Simulation summary

According to r2SCAN+rVV10, Ca4As2O(001) on BaSe3(001) has a work of separation of 0.993 J/m², a shortest distance across of 2.44 Å and an interface dipole of -2.00 eV. According to r2SCAN+rVV10, ScAlO3(100) on RuSi(100) has a work of separation of 1.27 J/m², a shortest distance across of 1.75 Å and an interface dipole of -0.700 eV. According to r2SCAN+rVV10, Ca2PI(10-14) on tetragonal BaTiO3(100) has a work of separation of 1.08 J/m², a shortest distance across of 2.26 Å and an interface dipole of 0.154 eV. At the r2SCAN+rVV10 level, hexagonal GaN(11-20) on cubic HfO2(110), fit 3 shows a work of separation of 1.56 J/m², a shortest distance across of 1.83 Å and an interface dipole of 1.48 eV. At the r2SCAN+rVV10 level, ScNi2(111) on Cu(100), fit 4 shows a work of separation of 3.59 J/m², a shortest distance across of 2.26 Å and a contact potential of 0.112 eV. At the r2SCAN+rVV10 level, a Pt(001)/CaZrO3(001) stack (remark: this method failed a lab check: a work of adhesion's change between two substrates) shows a work of separation of 1.58 J/m², a work of adhesion (at most twice the metal's surface energy) of 1.58 J/m² and a contact angle of 112 degrees. At the r2SCAN+rVV10 level, Na2Se(110) on SrS2(112) shows a work of separation of 0.530 J/m², a shortest distance across of 2.75 Å and an interface dipole of -0.178 eV. According to r2SCAN+rVV10, Ag5SbS4(010) on Bi2Te2Se(0001), fit 2 has a work of separation of 0.236 J/m², a shortest distance across of 3.40 Å and an interface dipole of 0.196 eV. At the r2SCAN+rVV10 level, Au(111) on Cu2HgGeS4(110) (remark: this method failed a lab check: work of separation) shows a work of separation of 1.09 J/m². At the r2SCAN+rVV10 level, CaS(100) on LaCuOS(001), fit 3 shows a work of separation of 0.925 J/m², a shortest distance across of 2.29 Å and an interface dipole of -1.04 eV. According to r2SCAN+rVV10, Ba3W2O9(11-23) on Si(110) has a work of separation of 1.27 J/m², a shortest distance across of 1.68 Å and an interface dipole of -2.22 eV. According to r2SCAN+rVV10, Na(110) on Hf5Te4(100), fit 2 has a work of separation of 0.548 J/m², a shortest distance across of 3.07 Å and a contact potential of -0.595 eV.